Calculated properties

Crystal	Space group	Case	Method	Remark	Result
InSbS₃	Cmc2₁, no. 36	-	r2SCAN+D3(BJ)	-	electron effective mass m* 0.37 m0
ordered MgTe₀.₅Se₀.₅	P4/mmm, no. 123	1 + 1 superlattice	DFT (PBEsol)	doubtful	orientationally averaged electronic relative permittivity εr,∞ 7.782; long-wavelength refractive index n∞ averaged over polarisation directions 2.790